Simulation summary

| crystal | space group | case | method | remark | result |
|---|---|---|---|---|---|
| a-TiO₂ with a surface OH coverage of 4.1 per nm² | - | reaction O-[C4H12NSi]* + Hf(NMe2)4 → O-Hf(NMe2)3* + [C4H12NSi]NMe2* (Hf(NMe2)4 = tetrakis(dimethylamido)hafnium) at a full inhibitor layer of bis(dimethylamino)dimethylsilane (bound by SiMe2(NMe2)2 + H* → SiC4H12N* + C2H7N; 2.0 per nm²), A = 1.46 nm² per cell | optB88-vdW//r2SCAN+rVV10 | not checked against measurements; one patch of a glass that a learned potential made | final-state energy with products adsorbed, relative to reactants at infinite separation -1.01 eV |
| a-Ga₂O₃ | - | O atom (bonded to 3 Ga; 3.83 Å from the defect) at interstitial H (charge +1; as a hydroxyl; nearest metals Ga at 2.5 Å, Ga at 2.6 Å, Ga at 2.9 Å, Ga at 3.0 Å and Ga at 3.3 Å) | LAK on r2SCAN geometries | such values missed their lab check; a learned potential made the glass | NQCC C_Q for ¹⁷O 3.95 MHz |
| reaction Ti(CH3CH(CH3)O)2* → Ti(CH3CH(CH3)O)(CH3C(CH3)O)* + H* on Al-terminated γ-TiAl(110) | - | - | optB88-vdW//rev-vdW-DF2 | this method puts whole depositions too far uphill | energy of reaction with all species adsorbed separately 0.30 eV |
| amorphous Al2O3 with 7.2 OH per nm² | - | reaction O-H* + B2H6 → O-B2H5* + H2, 1.11 nm² cell, gas at 10 Pa | transition-state theory on optB88-vdW//r2SCAN+rVV10 | r2SCAN+rVV10 missed its lab check on sticking probabilities; a higher saddle may lie on the way; includes a surface proton's move; one patch of a glass that a learned potential made; other bonds change too; the slab has a lower form | log10(net TOF / s⁻¹) at 150 °C, without competing reactions -0.5; log10(net TOF / s⁻¹) at 250 °C, without competing reactions -0.3; log10(net TOF / s⁻¹) at 350 °C, without competing reactions 0.0; log10(net TOF / s⁻¹) at 450 °C, without competing reactions 0.2 |
| Ge(111) with one Cl bonded to every outermost Ge atom | - | etch step (*Ge)3GeCl + H(g) → (*Ge)2GeHCl + *Ge• (H• breaking the Ge-Ge back bond), surface area of 1.25 nm² per cell | HSE06-D3(BJ)//r2SCAN+rVV10 with a ωB97M-V cluster correction | not checked against measurements | adsorption energy of the unreacted molecule (negative = exothermic) 0.00 eV |
| dissociation of adsorbed SiH₄ into adsorbed SiH₃ and H on Ni/Si-terminated NiSi(111) at a preadsorbed Si coverage of 2.6 nm⁻² | - | in-plane cell area 1.16 nm² | RPBE//rev-vdW-DF2 | - | reverse Ea relative to isolated adsorbed products 1.23 eV; transition-state level on the energy profile, with the gas-phase reactant as zero 0.63 eV |
| a-HfO₂ with a surface OH coverage of 6.7 per nm² | - | MoOF4 adsorbed, A = 1.19 nm² per cell | transition-state theory on ωB97M-V//r2SCAN+rVV10 | not checked against measurements; includes a rearrangement of the surface; one patch of a glass that a learned potential made; the adsorbed molecule has a nearly broken bond | Ea(molecular desorption, 250 °C) in the Arrhenius rate law 2.22 eV; lg(k_des/s⁻¹), molecular desorption, T = 150 °C -8.6; lg(k_des/s⁻¹), molecular desorption, T = 250 °C -3.5; lg(k_des/s⁻¹), molecular desorption, T = 350 °C -0.1; lg(k_des/s⁻¹), molecular desorption, T = 450 °C 2.4 |
| Ni(CH2CHCH2)Cp adsorbed on Ni(111) | - | - | rev-vdW-DF2 | - | vibrational zero-point energy change accompanying adsorption -0.08 eV; adsorbate net charge from Bader charge analysis -0.11 e; Δφ on adsorption at 0.85 nm² per adsorbate -1.60 eV; highest unscaled harmonic adsorbate frequency ω_max 3111 cm⁻¹ |
| polar orthorhombic ZrO₂ with both Sn substitution (3.12% of cation sites) and uncompensated O-site vacancies (3.12% of O sites) | - | no applied stress, one SQS realization with cell contents Zr₃₁SnO₆₂ | PBEsol | not checked against measurements | arithmetic mean of the Voigt and Reuss bulk moduli 189 GPa; GH 95 GPa |
| gaseous Ga(SiH3)2 | - | name: bis(silyl)gallium | ωB97M-V without VV10//ωB97X-D3(BJ) | - | permanent dipole moment (PDM) 0.31 D |
| isolated Rb⁰–Au⁰ atom pair | - | lowest-energy state found, classical scattering from the repulsive branch, as a function of c.m. collision energy | scalar-relativistic r2SCAN | not checked against measurements | momentum-transfer cross section at 100 eV 5.17 Å²; momentum-transfer cross section at 300 eV 3.36 Å²; momentum-transfer cross section at 1000 eV 1.94 Å²; momentum-transfer cross section at 3000 eV 1.06 Å² |
| isolated Be⁰–Te⁰ atom pair | - | lowest potential curve found, separated-atom asymptote set to zero | scalar-relativistic LDA | not checked against measurements | interatomic potential at 0.4 Å 846.3 eV; interatomic potential at 0.45 Å 629.4 eV; interatomic potential at 0.5 Å 476.8 eV; interatomic potential at 0.6 Å 279.0 eV; interatomic potential at 0.7 Å 166.6 eV; interatomic potential at 0.8 Å 102.7 eV |
| AlN(10-10), with one OH on each top Al and one H on each top N, after adsorbing 1.1 HF per nm² | - | surface area of 0.93 nm² per cell | r2SCAN+rVV10 | a rebuilt layer, which a real surface needn't reach; the starting surface has a lower form | VBM of the upper half of the slab vs. vacuum -5.46 eV; conduction band minimum of the slab's upper half relative to vacuum -1.15 eV |
| reaction Al(N(CH3)2)2(Me-amd)* → Al(N(CH3)2)2* + Me-amd* on Al-terminated RuAl(100) | - | Me-amd: N,N'-dimethylacetamidinate | rev-vdW-DF2 | the saddle is mainly another motion than the bond's breaking | length of the breaking Al-N bond in the transition state 3.02 angstrom; transition-state imaginary-mode wavenumber with immobile slab atoms, sign dropped 43 cm⁻¹; Q_ads^TS (Bader, net) -0.74 e; ZPVE correction to the forward barrier height -0.06 eV |
| RhAl | Pm-3m | randomly placed Cl atoms on Rh sites, 2.8 per 100 lattice sites, or 6% of the Rh sites | r2SCAN on PBEsol geometries | many defects may have changed form on relaxing | density of states at the Fermi level 0.22 states/(eV atom) |
| gas-phase dissociative ionization e⁻ + 4-MeOC6H4NH2 → C6H6NO (SMILES Nc1ccc([O])cc1) + CH3⁺ + 2 e⁻ | - | parent molecule: 4-methoxyaniline | PBE0-D3(BJ)//ωB97X-D3(BJ) | - | thermodynamic threshold (T = 0 K) 12.29 eV |